Computed values

| Formula | Case | Functional | Remark | Result |
|---|---|---|---|---|
| OH-terminated amorphous HfO2 (6.7 OH nm⁻²) | reaction O-H* + Hf(NMe2)4 → O-Hf(NMe2)3* + HNMe2 (Hf(NMe2)4 = tetrakis(dimethylamido)hafnium) at a full inhibitor layer of benzoic acid (bound by PhCOOH + OH* → C7H5O2* + H2O; 5.0 per nm²), less one molecule per cell,, supercell area 1.19 nm², p_gas = 10 Pa | transition-state theory on HSE06-D3(BJ)//r²SCAN+rVV10 | not checked against measurements; a higher saddle may lie on the way; a surface atom is drawn up, over an unknown barrier; an unconfirmed saddle; includes a rearrangement of the surface; one patch of a glass that a learned potential made; other bonds change too; the inhibitors move aside, over an unknown barrier; with estimated vibrations | log10 of the net rate per site in s⁻¹, ignoring competing reactions (150 °C) -32.2; log10 of the net rate per site in s⁻¹, ignoring competing reactions (250 °C) -27.1; log10 of the net rate per site in s⁻¹, ignoring competing reactions (350 °C) -23.6 |
| pristine (100) surface of TiN | reaction Mo(CO)6 → MoC6O6* (in which its C bonds to the surface's N), supercell area 1.16 nm², p_gas = 10 Pa | transition-state theory on rev-vdW-DF2//r²SCAN+rVV10 | this method missed its lab check on sticking probabilities; with estimated vibrations | log10 of the rate constant of the reaction from the adsorbed state in s⁻¹ (250 °C) 6.9 |
| methyl-terminated amorphous SiO2 with residual OH (2.8 Si-CH3 and 1.4 OH per nm²), a model of SiOCH | reaction O-H* + Ru(acac)2(CO)2 → O-Ru(acac)(CO)2* + Hacac (Ru(acac)2(CO)2 = bis(acetylacetonato)dicarbonylruthenium) at a full inhibitor layer of (dimethylamino)trimethylsilane (bound by SiMe3(NMe2) + H* → SiC3H9* + C2H7N; 0.7 per nm²), supercell area 1.45 nm², p_gas = 10 Pa | transition-state theory on ωB97M-V//r²SCAN+rVV10 | not checked against measurements; from a constrained structure, not a true saddle; one patch of a glass that a learned potential made; the slab may have a lower form; the top may be a constrained point on the way into the layer; with estimated vibrations | log10 of the net rate per site in s⁻¹, ignoring competing reactions (150 °C) -15.4; log10 of the net rate per site in s⁻¹, ignoring competing reactions (250 °C) -12.0; log10 of the net rate per site in s⁻¹, ignoring competing reactions (350 °C) -9.7 |
| clean W(110) | reaction SiH2(NEt2)2 → SiH(NEt2)2* + H* (SiH2(NEt2)2 = bis(diethylamino)silane) at a full inhibitor layer of aniline (bound by aniline → C6H6N* + ½ H2; 2.7 per nm²), supercell area 1.48 nm², p_gas = 10 Pa | transition-state theory on rev-vdW-DF2//r²SCAN+rVV10 | not checked against measurements; from a constrained structure, not a true saddle; the top may be a constrained point on the way into the layer; with estimated vibrations | Arrhenius activation energy of the reaction from the adsorbed state (250 °C) 0.62 eV; log10 of the rate constant of the reaction from the adsorbed state in s⁻¹ (250 °C) 6.3; log10 of the reverse rate constant in s⁻¹ (250 °C) 9.8; log10 of the reaction probability per collision (250 °C) -6.3 |
| bare Ru(10-10) | RuO4 adsorbed, 0.92 nm² cell | r²SCAN+rVV10 | a bond of the adsorbed molecule is much longer than in the gas; r2SCAN+rVV10's magnetism here may be an artefact | shortest distance from the molecule's Ru to the surface's Ru 2.53 Å; shortest distance from the molecule's O to the surface's Ru 2.01 Å; elongation of the molecule's most stretched Ru-O bond on adsorption 23 %; net Bader charge of the adsorbed molecule -2.58 e |
| (0001)-oriented β-Si3N4 surface functionalized with chlorine at 6.0 atoms/nm² and NH at 6.0 groups/nm² | reaction Cl* + Hf(NEtMe)4 → NEtMe* + HfCl(NEtMe)3 (Hf(NEtMe)4 = tetrakis(ethylmethylamido)hafnium), supercell area 1.50 nm², p_gas = 10 Pa | transition-state theory on HSE06-D3(BJ)//r²SCAN+rVV10 | not checked against measurements | log10 of the rate constant of desorption of the gaseous product in s⁻¹ (250 °C) 12.5 |
| clean Cu(111) | reaction Ru(EtCp)2 → C14H17Ru* + H* (by C-H scission; Ru(EtCp)2 = bis(ethylcyclopentadienyl)ruthenium) at a full inhibitor layer of 1-hexene (bound by BuCHCH2 → C6H11* + ½ H2; 2.7 per nm²), surface cell area 1.48 nm² | r²SCAN+rVV10 | not checked against measurements; an unconfirmed saddle | transition-state energy (relative to the separated reactants) 0.72 eV; activation barrier (from the adsorbed state) 1.62 eV; shift of the transition-state energy by the inhibitor (inhibited less uninhibited surface, each at its best site) 0.76 eV |